compound  symmetry  functional  volume [Å3/atom]
KSnP  P63mc  r2SCAN+rVV10  29
Cs₂GeTe₂S  C2/m  r2SCAN+rVV10  40